Within r²SCAN+rVV10, Cs2Bi4Se7 (space group P21/m) is found to have a mass density of 6.39 g/cm^3, a decomposition energy (negative if stable) of -4 meV atom⁻¹ and a cohesive energy of 3.12 eV atom⁻¹.
Within r²SCAN+rVV10, MgRh2Te4 (space group C2/m) (nonmagnetic calculation) is found to have a mass density of 7.00 g/cm^3, a cohesive energy of 3.78 eV atom⁻¹ and a D(EF) of 0.525 per eV per atom.
TiPdGe (space group Pnma) was studied in OFR2, where its mass density equals 8.25 g/cm^3 and its D(EF) equals 0.12 per eV per atom.
Mo8Ga41O (space group P1) (no spin) was studied in DFT-r2SCAN, where its mass density equals 7.08 g/cm^3, its cohesive energy equals 3.45 eV atom⁻¹ and its D(EF) equals 0.361 per eV per atom.
Within DFT-r2SCAN, CdGa4As4Se (space group R3m) is found to have a mass density of 5.37 g/cm^3, a decomposition energy (negative if stable) of 24 meV atom⁻¹ and a cohesive energy of 3.14 eV atom⁻¹.
Within DFT-r2SCAN, Pd3Ga (space group Pm-3m) is found to have a mass density of 11.02 g/cm^3, a cohesive energy of 4.23 eV atom⁻¹ and a D(EF) of 0.827 per eV per atom.
Within DFT-r2SCAN, LiMn2O4 (space group I4_1/amd) is found to have a mass density of 4.35 g/cm^3, a decomposition energy (negative if stable) of 20 meV atom⁻¹, a cohesive energy of 4.91 eV atom⁻¹ and a D(EF) of 0.43 per eV per atom. As measured, LiMn2O4 (spinel, Fd-3m) has a density of 4.2 g/cm³ (theoretical density).
NaCH2ON5·2H2O (space group C2/c) was studied in DFT-r2SCAN, where its mass density equals 1.68 g/cm^3, its decomposition energy (negative if stable) equals 250 meV atom⁻¹ and its cohesive energy equals 3.95 eV atom⁻¹.
Within DFT-r2SCAN, Ca2MgPt2 (space group Immm) is found to have a mass density of 7.50 g/cm^3, a decomposition energy (negative if stable) of -11 meV atom⁻¹, a cohesive energy of 4.39 eV atom⁻¹ and a D(EF) of 0.41 per eV per atom.
Ti3Zn2Ga (space group Cmmm) was studied in DFT-r2SCAN, where its mass density equals 6.16 g/cm^3, its decomposition energy (negative if stable) equals 12 meV atom⁻¹, its cohesive energy equals 3.67 eV atom⁻¹ and its D(EF) equals 0.43 per eV per atom.
Within DFT-r2SCAN, Zn8OsTa7O28 (space group P1) is found to have a mass density of 7.40 g/cm^3, a decomposition energy (negative if stable) of 12 meV atom⁻¹ and a cohesive energy of 5.94 eV atom⁻¹.
Dy4Fe2N7 (space group C2/m) was studied in DFT-r2SCAN, where its mass density equals 9.09 g/cm^3 and its D(EF) equals 0.279 per eV per atom.